Computed values

r2SCAN shifted to the HSE06 gap + SOC run on matlockite PbClF finished: direct absorption onset at α = 1 μm⁻¹ = 4.65 eV, calculated offset of the absorption onset above the band gap = 0.47 eV, direct absorption onset at α = 10 μm⁻¹ = 4.78 eV, direct contribution to the absorption coefficient at 589 nm = 0.00 per μm, η_max of an ideal 0.5 μm thick solar cell (direct transitions only) = 0.0 %
r2SCAN shifted to the HSE06 gap run on monoclinic Ba3(BO3)2 (C2/m, monoclinic) finished: direct absorption onset at α = 1 μm⁻¹ = 5.70 eV, calculated offset of the absorption onset above the band gap = 1.09 eV, direct absorption onset at α = 10 μm⁻¹ = 6.74 eV, direct contribution to the absorption coefficient at 589 nm = 0.00 per μm, η_max of an ideal 0.5 μm thick solar cell (direct transitions only) = 0.0 %
r2SCAN+rVV10 shifted to the HSE06 gap run on LaNdCl6 (P-6) (remark: 4f levels left out) finished: direct absorption onset at α = 1 μm⁻¹ = 5.77 eV, calculated offset of the absorption onset above the band gap = 0.08 eV, direct absorption onset at α = 10 μm⁻¹ = 5.89 eV, direct contribution to the absorption coefficient at 589 nm = 0.00 per μm, η_max of an ideal 0.5 μm thick solar cell (direct transitions only) = 0.0 %
r2SCAN shifted to the HSE06 gap + SOC run on trigonal BiSc(PO4)2 (P-3m1, trigonal) finished: direct absorption onset at α = 1 μm⁻¹ = 4.25 eV, calculated offset of the absorption onset above the band gap = 0.03 eV, direct absorption onset at α = 10 μm⁻¹ = 4.40 eV, direct contribution to the absorption coefficient at 589 nm = 0.00 per μm, η_max of an ideal 0.5 μm thick solar cell (direct transitions only) = 0.0 %
r2SCAN+rVV10 shifted to the HSE06 gap run on monoclinic C12H14N2NiO4 (C2/c, monoclinic) finished: direct absorption onset at α = 1 μm⁻¹ = 3.93 eV, calculated offset of the absorption onset above the band gap = 0.03 eV, direct absorption onset at α = 10 μm⁻¹ = 4.06 eV, direct contribution to the absorption coefficient at 589 nm = 0.00 per μm, η_max of an ideal 0.5 μm thick solar cell (direct transitions only) = 0.1 %
r2SCAN+U shifted to the HSE06 gap run on orthorhombic RbU3O9 (Cmmm, orthorhombic) finished: direct absorption onset at α = 1 μm⁻¹ = 4.06 eV, calculated offset of the absorption onset above the band gap = 1.25 eV, direct absorption onset at α = 10 μm⁻¹ = 4.20 eV, direct contribution to the absorption coefficient at 589 nm = 0.00 per μm, η_max of an ideal 0.5 μm thick solar cell (direct transitions only) = 1.1 %
r2SCAN+rVV10 shifted to the HSE06 gap run on monoclinic TaF5 (C2/c, monoclinic) finished: direct absorption onset at α = 1 μm⁻¹ = 7.50 eV, calculated offset of the absorption onset above the band gap = 0.20 eV, direct absorption onset at α = 10 μm⁻¹ = 7.82 eV, direct contribution to the absorption coefficient at 589 nm = 0.00 per μm, η_max of an ideal 0.5 μm thick solar cell (direct transitions only) = 0.0 %
r2SCAN shifted to the HSE06 gap run on tetragonal CuZnSi4O10 (P4/ncc, tetragonal) finished: direct absorption onset at α = 1 μm⁻¹ = 4.38 eV, calculated offset of the absorption onset above the band gap = 0.01 eV, direct absorption onset at α = 10 μm⁻¹ = 5.02 eV, direct contribution to the absorption coefficient at 589 nm = 0.00 per μm, η_max of an ideal 0.5 μm thick solar cell (direct transitions only) = 0.0 %
r2SCAN shifted to the HSE06 gap run on trigonal Ba3CeHf2O9 (P-3m1, trigonal) finished: direct absorption onset at α = 1 μm⁻¹ = 4.60 eV, calculated offset of the absorption onset above the band gap = 0.30 eV, direct absorption onset at α = 10 μm⁻¹ = 4.69 eV, direct contribution to the absorption coefficient at 589 nm = 0.00 per μm, η_max of an ideal 0.5 μm thick solar cell (direct transitions only) = 0.0 %
r2SCAN+rVV10 shifted to the HSE06 gap run on Rb2KYCl6 (P21/c) finished: direct absorption onset at α = 1 μm⁻¹ = 6.94 eV, calculated offset of the absorption onset above the band gap = 0.08 eV, direct absorption onset at α = 10 μm⁻¹ = 7.05 eV, direct contribution to the absorption coefficient at 589 nm = 0.00 per μm, η_max of an ideal 0.5 μm thick solar cell (direct transitions only) = 0.0 %
r2SCAN shifted to the HSE06 gap run on monoclinic K2LiBS3 (C2, monoclinic) finished: direct absorption onset at α = 1 μm⁻¹ = 4.37 eV, calculated offset of the absorption onset above the band gap = 0.28 eV, direct absorption onset at α = 10 μm⁻¹ = 4.72 eV, direct contribution to the absorption coefficient at 589 nm = 0.00 per μm, η_max of an ideal 0.5 μm thick solar cell (direct transitions only) = 0.0 %
r2SCAN shifted to the HSE06 gap run on TlLa2SbO7 (Imma) finished: direct absorption onset at α = 1 μm⁻¹ = 3.85 eV, calculated offset of the absorption onset above the band gap = 1.08 eV, direct absorption onset at α = 10 μm⁻¹ = 4.35 eV, direct contribution to the absorption coefficient at 589 nm = 0.00 per μm, η_max of an ideal 0.5 μm thick solar cell (direct transitions only) = 0.2 %
r2SCAN shifted to the HSE06 gap run on rhombohedral Ca2YNpO6 (R3, rhombohedral) finished: direct absorption onset at α = 1 μm⁻¹ = 3.25 eV, calculated offset of the absorption onset above the band gap = 0.09 eV, direct absorption onset at α = 10 μm⁻¹ = 5.43 eV, direct contribution to the absorption coefficient at 589 nm = 0.00 per μm, η_max of an ideal 0.5 μm thick solar cell (direct transitions only) = 1.9 %
r2SCAN shifted to the HSE06 gap run on Mg4CdS5 (P3m1) finished: direct absorption onset at α = 1 μm⁻¹ = 3.26 eV, calculated offset of the absorption onset above the band gap = 0.04 eV, direct absorption onset at α = 10 μm⁻¹ = 5.08 eV, direct contribution to the absorption coefficient at 589 nm = 0.00 per μm, η_max of an ideal 0.5 μm thick solar cell (direct transitions only) = 2.2 %
r2SCAN+U shifted to the HSE06 gap run on α-CoV2O6 (C2/m, monoclinic) finished: direct absorption onset at α = 1 μm⁻¹ = 3.25 eV, calculated offset of the absorption onset above the band gap = 0.02 eV, direct absorption onset at α = 10 μm⁻¹ = 3.44 eV, direct contribution to the absorption coefficient at 589 nm = 0.00 per μm, η_max of an ideal 0.5 μm thick solar cell (direct transitions only) = 2.5 %
r2SCAN+rVV10 shifted to the HSE06 gap run on monoclinic C10H10N4O6Zn (P21/c, monoclinic) finished: direct absorption onset at α = 1 μm⁻¹ = 4.16 eV, calculated offset of the absorption onset above the band gap = 0.06 eV, direct absorption onset at α = 10 μm⁻¹ = 5.44 eV, direct contribution to the absorption coefficient at 589 nm = 0.00 per μm, η_max of an ideal 0.5 μm thick solar cell (direct transitions only) = 0.0 %
r2SCAN shifted to the HSE06 gap run on rhombohedral K2CeW3O12 (R-3m, rhombohedral) finished: direct absorption onset at α = 1 μm⁻¹ = 3.70 eV, calculated offset of the absorption onset above the band gap = 0.35 eV, direct absorption onset at α = 10 μm⁻¹ = 3.97 eV, direct contribution to the absorption coefficient at 589 nm = 0.00 per μm, η_max of an ideal 0.5 μm thick solar cell (direct transitions only) = 0.7 %
r2SCAN shifted to the HSE06 gap run on monoclinic TlYBeF6 (P21/m, monoclinic) finished: direct absorption onset at α = 1 μm⁻¹ = 6.86 eV, calculated offset of the absorption onset above the band gap = 0.16 eV, direct absorption onset at α = 10 μm⁻¹ = 6.90 eV, direct contribution to the absorption coefficient at 589 nm = 0.00 per μm, η_max of an ideal 0.5 μm thick solar cell (direct transitions only) = 0.0 %
r2SCAN+U shifted to the HSE06 gap run on orthorhombic BaDy2CoO5 (Pnma, orthorhombic) (remark: 4f levels left out) finished: direct absorption onset at α = 1 μm⁻¹ = 3.98 eV, calculated offset of the absorption onset above the band gap = 0.13 eV, direct absorption onset at α = 10 μm⁻¹ = 5.25 eV, direct contribution to the absorption coefficient at 589 nm = 0.00 per μm, η_max of an ideal 0.5 μm thick solar cell (direct transitions only) = 0.0 %
r2SCAN shifted to the HSE06 gap run on tetragonal Fr3Ca2H7 (I4/mmm, tetragonal) finished: direct absorption onset at α = 1 μm⁻¹ = 3.75 eV, calculated offset of the absorption onset above the band gap = 0.00 eV, direct absorption onset at α = 10 μm⁻¹ = 4.43 eV, direct contribution to the absorption coefficient at 589 nm = 0.00 per μm, η_max of an ideal 0.5 μm thick solar cell (direct transitions only) = 0.4 %
r2SCAN shifted to the HSE06 gap run on LiCa2IO6 (R-3) finished: direct absorption onset at α = 1 μm⁻¹ = 5.45 eV, calculated offset of the absorption onset above the band gap = 0.43 eV, direct absorption onset at α = 10 μm⁻¹ = 5.91 eV, direct contribution to the absorption coefficient at 589 nm = 0.00 per μm, η_max of an ideal 0.5 μm thick solar cell (direct transitions only) = 0.0 %
r2SCAN+rVV10 shifted to the HSE06 gap run on Bi2PdF8 (C2/m) finished: direct absorption onset at α = 1 μm⁻¹ = 3.88 eV, calculated offset of the absorption onset above the band gap = 0.14 eV, direct absorption onset at α = 10 μm⁻¹ = 4.00 eV, direct contribution to the absorption coefficient at 589 nm = 0.00 per μm, η_max of an ideal 0.5 μm thick solar cell (direct transitions only) = 0.1 %
r2SCAN+rVV10 shifted to the HSE06 gap run on orthorhombic Rb4HCl3 (Cmmm, orthorhombic) finished: direct absorption onset at α = 1 μm⁻¹ = 4.99 eV, calculated offset of the absorption onset above the band gap = 0.21 eV, direct absorption onset at α = 10 μm⁻¹ = 5.14 eV, direct contribution to the absorption coefficient at 589 nm = 0.00 per μm, η_max of an ideal 0.5 μm thick solar cell (direct transitions only) = 0.0 %
r2SCAN shifted to the HSE06 gap run on orthorhombic BaCu2Ge3O9·H2O (Cmcm, orthorhombic) finished: direct absorption onset at α = 1 μm⁻¹ = 3.78 eV, calculated offset of the absorption onset above the band gap = 0.04 eV, direct absorption onset at α = 10 μm⁻¹ = 4.93 eV, direct contribution to the absorption coefficient at 589 nm = 0.00 per μm, η_max of an ideal 0.5 μm thick solar cell (direct transitions only) = 0.3 %
r2SCAN+rVV10 shifted to the HSE06 gap run on monoclinic Hg2OCl (C2/c, monoclinic) finished: direct absorption onset at α = 1 μm⁻¹ = 3.26 eV, calculated offset of the absorption onset above the band gap = 0.37 eV, direct absorption onset at α = 10 μm⁻¹ = 3.40 eV, direct contribution to the absorption coefficient at 589 nm = 0.00 per μm, η_max of an ideal 0.5 μm thick solar cell (direct transitions only) = 2.3 %
r2SCAN+U shifted to the HSE06 gap run on Mn2NbO3(PO4) (Cm) finished: direct absorption onset at α = 1 μm⁻¹ = 4.13 eV, calculated offset of the absorption onset above the band gap = 0.11 eV, direct absorption onset at α = 10 μm⁻¹ = 4.17 eV, direct contribution to the absorption coefficient at 589 nm = 0.00 per μm, η_max of an ideal 0.5 μm thick solar cell (direct transitions only) = 0.0 %
r2SCAN shifted to the HSE06 gap run on Sb2(SO4)3 (P21/c) finished: direct absorption onset at α = 1 μm⁻¹ = 5.66 eV, calculated offset of the absorption onset above the band gap = 0.08 eV, direct absorption onset at α = 10 μm⁻¹ = 5.87 eV, direct contribution to the absorption coefficient at 589 nm = 0.00 per μm, η_max of an ideal 0.5 μm thick solar cell (direct transitions only) = 0.0 %
r2SCAN+rVV10 shifted to the HSE06 gap run on triclinic C8H2O3Br2 (P-1, triclinic) finished: direct absorption onset at α = 1 μm⁻¹ = 3.48 eV, calculated offset of the absorption onset above the band gap = 0.12 eV, direct absorption onset at α = 10 μm⁻¹ = 3.66 eV, direct contribution to the absorption coefficient at 589 nm = 0.00 per μm, η_max of an ideal 0.5 μm thick solar cell (direct transitions only) = 1.4 %
r2SCAN shifted to the HSE06 gap run on barylite-1O (BaBe2Si2O7) finished: direct absorption onset at α = 1 μm⁻¹ = 8.25 eV, calculated offset of the absorption onset above the band gap = 0.61 eV, direct absorption onset at α = 10 μm⁻¹ = 8.65 eV, direct contribution to the absorption coefficient at 589 nm = 0.00 per μm, η_max of an ideal 0.5 μm thick solar cell (direct transitions only) = 0.0 %
r2SCAN shifted to the HSE06 gap run on α-CaSiO3 (C2/c, monoclinic) finished: direct absorption onset at α = 1 μm⁻¹ = 7.25 eV, calculated offset of the absorption onset above the band gap = 0.71 eV, direct absorption onset at α = 10 μm⁻¹ = 8.05 eV, direct contribution to the absorption coefficient at 589 nm = 0.00 per μm, η_max of an ideal 0.5 μm thick solar cell (direct transitions only) = 0.0 %
r2SCAN shifted to the HSE06 gap run on rhombohedral LuSF (R-3m, rhombohedral) finished: direct absorption onset at α = 1 μm⁻¹ = 4.32 eV, calculated offset of the absorption onset above the band gap = 0.94 eV, direct absorption onset at α = 10 μm⁻¹ = 4.44 eV, direct contribution to the absorption coefficient at 589 nm = 0.00 per μm, η_max of an ideal 0.5 μm thick solar cell (direct transitions only) = 0.0 %
r2SCAN shifted to the HSE06 gap run on orthorhombic Ba3Sc(CO3)F7 (Cmcm, orthorhombic) finished: direct absorption onset at α = 1 μm⁻¹ = 7.72 eV, calculated offset of the absorption onset above the band gap = 0.57 eV, direct absorption onset at α = 10 μm⁻¹ = 8.14 eV, direct contribution to the absorption coefficient at 589 nm = 0.00 per μm, η_max of an ideal 0.5 μm thick solar cell (direct transitions only) = 0.0 %